DFT results

Task: estimate the MACE-MPA-0 (machine-learned potential) result for RhCo3 (space group P4/mmm).
Answer: GH 104.7 GPa, Young's modulus (Voigt–Reuss–Hill average) 269.7 GPa, second-order elastic constant C11 366.9 GPa, second-order elastic constant C12 88.89 GPa, second-order elastic constant C13 178.5 GPa and second-order elastic constant C33 282.2 GPa

Task: estimate the DFT (PBEsol) result for K4CdBi2 (space group R-3m).
Answer: GH 5.26 GPa, Young's modulus (Voigt–Reuss–Hill average) 13.73 GPa, second-order elastic constant C11 21.75 GPa, second-order elastic constant C12 6.57 GPa and second-order elastic constant C13 5.40 GPa

Q: What does PET-OMat-S (machine-learned potential) give for LaY3Zn3Ga (space group R3m)?
A: The GH is 29.68 GPa, the Young's modulus (Voigt–Reuss–Hill average) is 75.21 GPa, the maximum zone-centre vibrational frequency of the computational cell is 145.1 1/cm, the energy relative to the composition-weighted average of La4Zn3Ga and Y4Zn3Ga in their R-3m forms is 17.12 meV/atom, the ν (Hill average) is 0.267 and the polycrystalline longitudinal sound velocity is 4.000 km/s.

Task: estimate the PET-OMat-S (machine-learned potential) result for Mg2Cd3S4Se (space group R3m).
Answer: GH 17.64 GPa, Young's modulus (Voigt–Reuss–Hill average) 47.50 GPa, second-order elastic constant C11 80.18 GPa, second-order elastic constant C12 39.65 GPa, second-order elastic constant C13 34.38 GPa and second-order elastic constant C33 85.90 GPa

Q: What does PET-OMat-S (machine-learned potential) give for SrZnIn3 (space group Fmm2)?
A: The GH is 19.24 GPa, the Young's modulus (Voigt–Reuss–Hill average) is 49.56 GPa, the ν (Hill average) is 0.288, the polycrystalline longitudinal sound velocity is 3.241 km/s, the speed of sound (shear waves, polycrystal) is 1.768 km/s and the Debye temperature from elastic constants is 196.1 K.

Q: What does Stillinger-Weber (force field) give for CdHg4SeS4 (space group P1)?
A: The GH is 25.78 GPa, the Young's modulus (Voigt–Reuss–Hill average) is 68.16 GPa, the maximum zone-centre vibrational frequency of the computational cell is 353.4 1/cm, the energy relative to the composition-weighted average of CdHg4Se5 and CdHg4S5 in their I-4 forms is 1.567 meV/atom, the ν (Hill average) is 0.322 and the polycrystalline longitudinal sound velocity is 3.673 km/s.

Q: What does PET-OMAD-S (machine-learned potential) give for LiBa3SrB3N6 (space group R-3m)?
A: The GH is 35.56 GPa, the Young's modulus (Voigt–Reuss–Hill average) is 90.83 GPa, the maximum zone-centre vibrational frequency of the computational cell is 1634 1/cm, the ν (Hill average) is 0.277, the polycrystalline longitudinal sound velocity is 5.029 km/s and the speed of sound (shear waves, polycrystal) is 2.792 km/s.

Task: estimate the EAM (force field) result for Ag4Ni5 (space group C2/m).
Answer: GH 33.19 GPa, Young's modulus (Voigt–Reuss–Hill average) 90.41 GPa, maximum zone-centre vibrational frequency of the computational cell 275.7 1/cm, ν (Hill average) 0.362, polycrystalline longitudinal sound velocity 4.023 km/s and speed of sound (shear waves, polycrystal) 1.870 km/s

Task: estimate the DFT (PBEsol) result for Na2LaYTe2S2 (space group P2/m).
Answer: GH 21.23 GPa, Young's modulus (Voigt–Reuss–Hill average) 52.73 GPa, maximum zone-centre vibrational frequency of the computational cell 230.4 1/cm, ν (Hill average) 0.242, polycrystalline longitudinal sound velocity 3.802 km/s and speed of sound (shear waves, polycrystal) 2.219 km/s

Q: What does PET-MAD-S 1.6 (machine-learned potential) give for BaMgAu2Al2 (space group P-3m1)?
A: The GH is 30.68 GPa, the Young's modulus (Voigt–Reuss–Hill average) is 79.62 GPa, the second-order elastic constant C11 is 132.3 GPa, the second-order elastic constant C12 is 54.37 GPa, the second-order elastic constant C13 is 31.11 GPa and the second-order elastic constant C33 is 102.6 GPa.

Task: estimate the PET-OMat-S (machine-learned potential) result for Sc2IrPt3 (space group R-3m).
Answer: GH 85.28 GPa, Young's modulus (Voigt–Reuss–Hill average) 221.7 GPa, second-order elastic constant C11 313.4 GPa, second-order elastic constant C12 135.5 GPa, second-order elastic constant C13 104.0 GPa and second-order elastic constant C33 349.3 GPa

Task: estimate the PET-MAD-S 1.6 (machine-learned potential) result for W2PtPd3 (space group Pmm2).
Answer: GH 102.2 GPa, Young's modulus (Voigt–Reuss–Hill average) 268.5 GPa, ν (Hill average) 0.314, polycrystalline longitudinal sound velocity 4.814 km/s, speed of sound (shear waves, polycrystal) 2.505 km/s and Debye temperature from elastic constants 338.4 K